According to PBEsol, rhombohedral scandia (Sc2O3) [R-3c, No. 167] has an energy relative to the Pbca structure of -17.59 meV/atom.